r²SCAN+rVV10 gives BaAg2GeSe2S2 (C2) a bulk modulus of 42 GPa.